Crystal; Space group; System; Method; Result
ZrZnGa2; P4/mmm; -; r²SCAN; "crystallographic density Dx 7.439 g cm⁻³; average nearest-neighbor distance 2.849 Å; cell length a 4.070 Å; lattice constant c 3.989 Å; average distance from the Ga site to its 12 nearest neighbors 2.859 Å"
ilmenite-type zinc metagermanate; #148; (11-20) biaxial strain, ε = +3%; PBEsol; orientationally averaged refractive index in the long-wavelength limit 2.106
Li2ZnGeTe4; I-42m; -; PET-MAD-S 1.6 (machine-learned potential); frequency of the lowest Γ-point optical mode (negative values denote imaginary frequencies) 59.09 cm^-1
magnesium metavanadate (MgV2O6); #12; P = 4 GPa; HSE06; calculated minimum direct band gap 3.955 eV
La3GaC; Pm-3m; on the lattice of Gd3GaC; r²SCAN; DOS within ~0.2 eV of EF 0.647 states/eV per atom
Al4CuRh; #124; -; PBEsol; frequency of the lowest Γ-point optical mode (negative values denote imaginary frequencies) 101.5 cm^-1
LuCsSTe; #160; -; r²SCAN; formation energy from the elements -1.8 eV per atom
Nb3VCN3; #156; -; HSE06; calculated electronic band gap 0.0 eV